DFT results

optB88-vdW on rev-vdW-DF2 geometries predicts that an ordered monolayer of the alcohol C18H38O (R-OH → RO* + ½ H2, R = octadecyl) on pristine Cu(111) (packing density 3.64 molecules/nm², 1 per supercell) (remark: this kind of calculation missed its lab check; such changes were mostly too negative; noisy by about 0.05 eV) has a WF shift vs. uncoated substrate of -1.50 eV.
BEEF-vdW on rev-vdW-DF2 geometries predicts that an ordered monolayer of the phosphonic acid C11H25O4P (R-PO(OH)2 → RPO3H* + ½ H2, R = 11-hydroxyundecyl) on pristine W(110) (packing density 4.72 molecules/nm², 1 per supercell) (remark: this kind of calculation missed its lab check; such changes were mostly too negative) has a WF shift vs. uncoated substrate of -3.10 eV.
BEEF-vdW on rev-vdW-DF2 geometries predicts that an ordered monolayer of the amine C8H19N (R-NH2 → RNH2*, R = octyl) on bare α-Al2O3(0001) (5.11 molecules per nm², 1 per cell) (remark: this kind of calculation missed its lab check; such changes were mostly too negative) has a WF shift vs. uncoated substrate (flat-band vacuum-level step) of -3.76 eV.
optB88-vdW on rev-vdW-DF2 geometries predicts that an ordered monolayer of the amine C6H7N (R-NH2 → RNH2*, R = phenyl) on bare (111)-oriented Cu2O surface (packing density 4.84 molecules/nm², 3 per supercell) (remark: this kind of calculation missed its lab check; such changes were mostly too negative; a non-stoichiometric surface may be more stable; not every molecule is bonded to the surface; includes a rearrangement of the surface) has a WF shift vs. uncoated substrate (flat-band vacuum-level step) of -1.67 eV.
rev-vdW-DF2 gives an ordered monolayer of the thiol C11H24S (R-SH → RS* + ½ H2, R = undecyl) on pristine Ag(111) (packing density 3.97 molecules/nm², 2 per supercell) (remark: this kind of calculation missed its lab check; without the metal adatoms that real thiolates bind; such changes were mostly too negative) a WF shift vs. uncoated substrate of -0.72 eV.
rev-vdW-DF2 predicts that an ordered monolayer of the phosphonic acid C4H11O3P (R-PO(OH)2 → RPO3H* + ½ H2, R = butyl) on pristine Ta(110) (packing density 4.35 molecules/nm², 1 per supercell) (remark: this kind of calculation missed its lab check; such changes were mostly too negative) has a WF shift vs. uncoated substrate of -2.50 eV.
BEEF-vdW on rev-vdW-DF2 geometries predicts that an ordered monolayer of the alkene C4H8 (Si-H* + R-CH=CH2 → Si-CH2CH2R*, R = ethyl) on Si(111), with one H on each top Si atom (5.21 molecules per nm², 2 per cell) (remark: this kind of calculation missed its lab check; such changes were mostly too negative) has a WF shift vs. uncoated substrate (flat-band vacuum-level step) of -0.90 eV.
rev-vdW-DF2 predicts that an ordered monolayer of the phosphonic acid C8H19O3P (R-PO(OH)2 → RPO3H* + H*, R = octyl, H* on a surface anion) on bare m-ZrO2(-111) surface (packing density 4.51 molecules/nm², 2 per supercell) (remark: this kind of calculation missed its lab check; such changes were mostly too negative; a proton has passed between the heads, so the equation gives their average form) has a WF shift vs. uncoated substrate (flat-band vacuum-level step) of -1.18 eV.
BEEF-vdW on rev-vdW-DF2 geometries gives an ordered monolayer of the thiol C18H38S (R-SH → RS* + H*, R = octadecyl, H* on a surface anion) on bare (101)-oriented anatase TiO2 substrate (packing density 3.45 molecules/nm², 2 per supercell) (remark: this kind of calculation missed its lab check; such changes were mostly too negative; protons moved, so the layer isn't quite the equation's product) a WF shift vs. uncoated substrate (flat-band vacuum-level step) of -1.70 eV.
optB88-vdW on rev-vdW-DF2 geometries gives an ordered monolayer of the carboxylic acid C19H38O2 (R-COOH → RCOO* + ½ H2, R = octadecyl) on bare Au(111) (4.58 molecules per nm², 1 per cell) (remark: this kind of calculation missed its lab check; such changes were mostly too negative; noisy by about 0.05 eV; without the herringbone reconstruction) a WF shift vs. uncoated substrate of -0.83 eV.
rev-vdW-DF2 predicts that an ordered monolayer of the phosphonic acid C6H6F9O3P (R-PO(OH)2 → RPO3H* + ½ H2, R = 1H,1H,2H,2H-perfluorohexyl) on pristine Mo(110) (packing density 2.86 molecules/nm², 1 per supercell) (remark: this kind of calculation missed its lab check; such changes were mostly too negative) has a WF shift vs. uncoated substrate of -0.79 eV.
r2SCAN+rVV10 on rev-vdW-DF2 geometries predicts that an ordered monolayer of the alcohol C12H26O (R-OH → RO* + H*, R = dodecyl, H* on a surface anion) on bare m-HfO2(-111) surface (packing density 4.58 molecules/nm², 2 per supercell) (remark: this kind of calculation missed its lab check; such changes were mostly too negative; protons moved, so the layer isn't quite the equation's product) has a WF shift vs. uncoated substrate (flat-band vacuum-level step) of -1.63 eV.
r2SCAN+rVV10 on rev-vdW-DF2 geometries gives an ordered monolayer of the phosphonic acid C12H11O3P (R-PO(OH)2 → RPO3H* + ½ H2, R = biphenyl-4-yl) on bare Ru(0001) (3.17 molecules per nm², 1 per cell) (remark: this kind of calculation missed its lab check; such changes were mostly too negative) a WF shift vs. uncoated substrate of -1.53 eV.
rev-vdW-DF2 gives an ordered monolayer of the phosphonic acid C4H11O3P (R-PO(OH)2 → RPO3H* + ½ H2, R = butyl) on bare TiN(100) (3.74 molecules per nm², 1 per cell) (remark: this kind of calculation missed its lab check; such changes were mostly too negative) a WF shift vs. uncoated substrate of 0.42 eV.
r2SCAN+rVV10 on rev-vdW-DF2 geometries predicts that an ordered monolayer of the aminosilane C8H21NSi (O-H* + R-SiMe2(NMe2) → O-SiMe2R* + HNMe2, R = butyl) on α-quartz SiO2(0001) slab with a geminal hydroxyl coverage of 9.7 OH/nm² (packing density 3.25 molecules/nm², 2 per supercell) (remark: this kind of calculation missed its lab check; such changes were mostly too negative) has a WF shift vs. uncoated substrate (flat-band vacuum-level step) of -1.18 eV.
r2SCAN+rVV10 on rev-vdW-DF2 geometries predicts that an ordered monolayer of the amine C10H6F17N (R-NH2 → RNH2*, R = 1H,1H,2H,2H-perfluorodecyl) on bare m-WO3(001) surface (packing density 1.84 molecules/nm², 1 per supercell) (remark: this kind of calculation missed its lab check; such changes were mostly too negative) has a WF shift vs. uncoated substrate (flat-band vacuum-level step) of -0.51 eV.